formula, symmetry, theory, density [g cm⁻³], average nearest-neighbor distance [Å], lattice constant a [Å], c-axis length [Å], average Ti-site bond length (6 nearest neighbors) [Å]
rhombohedral MoTi, "R-3m, No. 166", DFT-PBEsol, 7.615, 2.658, 2.996, 12.11, 2.658